crystal  case  theory  remark  result
the reaction Ir(PF3)* → Ir* + PF3* on Ir(111)  -  RPBE//rev-vdW-DF2  this method puts whole depositions too far uphill  ΔE of reaction with adsorbates at infinite separation 0.21 eV
Si(001)-(2×1) with its surface layer replaced by Ge, otherwise H-covered  reaction SiHCl* → Si* + HCl(g) (elimination from an adsorbed fragment; the group's Cl leaves with one of its own H atoms) bridging neighbouring atoms of two dimers in one row (Ge and Ge), periodic surface cell, 2.36 nm²  HSE06-D3(BJ)//r²SCAN+rVV10 with a ωB97M-V cluster correction  not checked against measurements  energy of reaction to the separated products 2.11 eV; ΔEr to the adsorbed product state, prior to desorption 1.96 eV; energy required to desorb the gaseous product 0.15 eV
the reaction Ni(Me-amd)2* + H* → Ni(Me-amd)* + HMe-amd* on Al/Ni-terminated NiAl(110)  HMe-amd: N,N'-dimethylacetamidine, Me-amd: N,N'-dimethylacetamidinate  rev-vdW-DF2  this method puts whole depositions too far uphill  ΔE of reaction with adsorbates at infinite separation 0.32 eV
dissociation of adsorbed SiH3I into SiH2I* and H* on Si-terminated t-WSi2(112) (tetragonal)  -  RPBE//rev-vdW-DF2  not checked against measurements  ΔE of reaction with adsorbates at infinite separation -1.19 eV
reaction of adsorbed NH3 with adsorbed Br to form adsorbed NH2 and adsorbed HBr on the Al-terminated (110) facet of Al3Ta  -  r²SCAN+rVV10//rev-vdW-DF2  not checked against measurements  ΔE of reaction with adsorbates at infinite separation 1.17 eV
surface reaction HI(ads) → H(ads) + I(ads) on N/Ti-terminated TiN(100)  -  rev-vdW-DF2  not checked against measurements  ΔE of reaction with adsorbates at infinite separation -1.23 eV
reaction NiO(Cp)* → NiO* + (Cp)* on Ni(111)  -  rev-vdW-DF2  this method puts whole depositions too far uphill  ΔE of reaction with adsorbates at infinite separation 0.22 eV
elementary step *AlH(N(CH3)2) → *AlH + *N(CH3)2 on the Al termination of Al3Ti(110)  -  RPBE//rev-vdW-DF2  this method puts whole depositions too far uphill  ΔE of reaction with adsorbates at infinite separation 0.28 eV
reaction step from MoCl4* and AlH2* to AlH2Cl* and MoCl3* on the Mo(110) facet  -  RPBE//rev-vdW-DF2  this method puts whole depositions too far uphill  ΔE of reaction with adsorbates at infinite separation -0.06 eV
organosilicate glass (SiCOH) with two methyl groups to three Si (modelled as Si27C18O45H54)  reaction Si-CH3 + HBr → Si-Br + CH4 of one molecule with one Si-CH3 bond, at one 1.84 Å bond picked as typical, with the attacked Si bonded to 3 O and 1 C, and the leaving C to 3 H and 1 Si at angles of 110°, 112° and 112° to the bond  rev-vdW-DF2 on r²SCAN+rVV10 geometries  the same calculation in r2SCAN+rVV10 missed its lab check on reaction energies; the glass is a bond-switching model  reaction energy (relative to the gas-phase molecule and pristine glass, by-product in the gas phase, negative if exothermic) -0.92 eV
amorphous HfO2 with 6.7 OH per nm²  reaction O-H* + Hf(NMe2)4 → O-Hf(NMe2)3* + HNMe2 (Hf(NMe2)4 = tetrakis(dimethylamido)hafnium) at a full inhibitor layer of trichloro(propyl)silane (bound by Si(nPr)Cl3 + H* → SiC3H7Cl2* + HCl; 2.5 per nm²), less one molecule per cell,, 1.19 nm² cell  rev-vdW-DF2//r²SCAN+rVV10  not checked against measurements; a surface atom is drawn up, over an unknown barrier; one patch of a glass that a learned potential made  reaction energy to the adsorbed products, relative to the separated reactants -1.10 eV; reaction energy between isolated reactants and isolated products -0.40 eV
amorphous Hf2Si2O5N2  reaction Hf-N + H2O → Hf-OH + H-N of one molecule with one Hf-N bond, lowest found in a search over such bonds  rev-vdW-DF2 on r²SCAN+rVV10 geometries  the same calculation in r2SCAN+rVV10 missed its lab check on reaction energies; a learned potential made the glass; the search is unsure in glasses with a metal; the attacked bond doesn't fully break  reaction energy relative to the gas-phase molecule and the pristine glass (negative = exothermic) -1.56 eV
reaction HBr* → Br* + H* on Si-terminated C54-TiSi2(111) precovered with 8.8 Br per nm²  cell cross-section 1.36 nm^2  r²SCAN+rVV10//rev-vdW-DF2  not checked against measurements; the surface itself rearranges; an adsorbed state may be short-lived; the layer has a lower arrangement that the search missed; the search may have missed a lower arrangement of the layer; may include a further rebuilding of the surface; the layer is metastable  ΔE of reaction with adsorbates at infinite separation -1.09 eV
MoO(NH2)Cl4* + H* → MoO(NH2)Cl3* + HCl* on the Mo/N-terminated β-Mo2N(001) surface  -  rev-vdW-DF2  this method puts whole depositions too far uphill  ΔE of reaction with adsorbates at infinite separation -0.58 eV
CH3N(CH2)CH3(a) → N(CH3)2(a) + CH2(a), θ-CuAl2(001), Al termination  -  rev-vdW-DF2  not checked against measurements  ΔE of reaction with adsorbates at infinite separation -0.84 eV
surface reaction Ti(N(CH3)2)2Cl2(ads) + AlH3(ads) → Ti(N(CH3)2)2Cl(ads) + AlH3Cl(ads) on aluminum-terminated γ-TiAl(110)  -  r²SCAN+rVV10//rev-vdW-DF2  this method puts whole depositions too far uphill; a bond is so stretched that an adsorbate may be little more than its pieces; the slab's lower magnetic state isn't used  ΔE of reaction with adsorbates at infinite separation -0.40 eV
bare Pt(111)  reaction MoCp2H2 → C10H11Mo* + H* (by C-H scission; MoCp2H2 = bis(cyclopentadienyl)dihydridomolybdenum), 1.07 nm² cell  RPBE//r²SCAN+rVV10  not checked against measurements; its electronic state is in doubt  reaction energy to the adsorbed products, relative to the separated reactants -1.05 eV
SiF2I(ads) → SiF2(ads) + I(ads) on CoSi(100) with mixed Co/Si termination  -  optB88-vdW//rev-vdW-DF2  not checked against measurements  ΔE of reaction with adsorbates at infinite separation 0.19 eV
CH3NHCH* dissociation to CH3NHC* + H* at the (111) surface of rhodium  -  r²SCAN+rVV10//rev-vdW-DF2  not checked against measurements; the slab's lower magnetic state isn't used  ΔE of reaction with adsorbates at infinite separation -0.51 eV
conversion of the SiHOC(CH3)(CHC(CH3)(O)) adsorbate to acetylacetonate and SiH adspecies at the Si-terminated (011) face of PtSi (Miller indices for a unit cell with b < a < c)  acac: acetylacetonate  r²SCAN+rVV10//rev-vdW-DF2  not checked against measurements  ΔE of reaction with adsorbates at infinite separation 0.75 eV
wurtzite-structure (B4) CoO(0001) with 5.7 bridging OH per nm², standing in for the native oxide of cobalt  reaction Ru(dmbd)(CO)3 → Ru(dmbd)(CO)2* + CO (Ru(dmbd)(CO)3 = tricarbonyl(2,3-dimethylbutadiene)ruthenium), simulation cell cross-section 1.40 nm²  optB88-vdW//r²SCAN+rVV10  not checked against measurements; this method nearly closes the oxide's gap  reaction energy to the adsorbed products, relative to the separated reactants -0.47 eV; reaction energy between isolated reactants and isolated products -0.07 eV; energy of desorption of the volatile product 0.40 eV
bare Ru(0001)  reaction Ni(CO)4 → Ni(CO)3* + CO* (dissociative adsorption), 1.01 nm² cell  rev-vdW-DF2//r²SCAN+rVV10  not checked against measurements  energy change from the separated reactants to the product, at the best site located -4.10 eV
clean p(2×2)-reconstructed Si(100) surface with asymmetric dimers  reaction SiH3Me → SiCH5* + H* (SiH3Me = methylsilane), simulation cell cross-section 1.18 nm²  r²SCAN+rVV10  not checked against measurements  reaction energy to the adsorbed products, relative to the separated reactants -2.14 eV
otherwise clean Si(001)-(2×1) with one subsurface As atom directly below the reaction site  reaction Cl* + H* → HCl(g) (recombinative desorption) at neighbouring atoms of two dimers in one row (Si-Cl and Si-H), periodic surface cell, 2.36 nm²  HSE06-D3(BJ)//r²SCAN+rVV10  not checked against measurements; its electronic state is in doubt  energy of reaction to the separated products 2.89 eV
the reaction IrI* → Ir* + I* on Si-terminated IrSi(011) (axes b < a < c)  -  rev-vdW-DF2  this method puts whole depositions too far uphill  ΔE of reaction with adsorbates at infinite separation 0.56 eV
amorphous SiBCN with 8 at.% H (Si28B24N54C8H10 model)  reaction Si-N + H2O → Si-OH + H-N of one molecule with one Si-N bond, at one 1.81 Å bond picked for a low product, with the attacked Si bonded to 4 N, and the leaving N to 2 B and 1 Si at angles of 98° and 110° to the bond  r²SCAN+rVV10  this method missed its lab check on reaction energies; the glass is a bond-switching model; this glass's gap and easiest reactions may be those of defects; the molecule splits at another bond first  reaction energy relative to the gas-phase molecule and the pristine glass (negative = exothermic) -3.25 eV
the reaction AlH(N(CH3)3)* → AlH* + N(CH3)3* on Al-terminated RuAl(100)  -  rev-vdW-DF2  this method puts whole depositions too far uphill  ΔE of reaction with adsorbates at infinite separation -0.34 eV
surface decomposition of CH3C(CH2)NCHC* to CH2C(CH2)NCHC* + H* on the Si termination of NiSi2(111)  -  r²SCAN+rVV10//rev-vdW-DF2  not checked against measurements  ΔE of reaction with adsorbates at infinite separation -0.43 eV
reaction W((CH3)3CN)2(N(CH3)2)2* → W((CH3)3CN)2(CH3NCH2)(N(CH3)2)* + H* on W(110)  -  r²SCAN+rVV10//rev-vdW-DF2  this method puts whole depositions too far uphill  ΔE of reaction with adsorbates at infinite separation -1.29 eV
surface decomposition of SiClF* to SiF* + Cl* on the Si termination of Mo3Si(110)  -  r²SCAN+rVV10//rev-vdW-DF2  not checked against measurements  ΔE of reaction with adsorbates at infinite separation 0.09 eV
amorphous Y2O3  reaction Y-O + H2O → Y-OH + H-O of one molecule with one Y-O bond, lowest found in a search over such bonds  rev-vdW-DF2 on r²SCAN+rVV10 geometries  the same calculation in r2SCAN+rVV10 missed its lab check on reaction energies; a learned potential made the glass; the search is unsure in glasses with a metal; the attacked bond doesn't fully break  reaction energy relative to the gas-phase molecule and the pristine glass (negative = exothermic) -1.32 eV
reaction MeCpH* → (MeCp)* + H* on Sc/Si-terminated ScSi(010) (axes c < a < b)  MeCpH: 1-methylcyclopentadiene  r²SCAN+rVV10//rev-vdW-DF2  not checked against measurements  ΔE of reaction with adsorbates at infinite separation -1.17 eV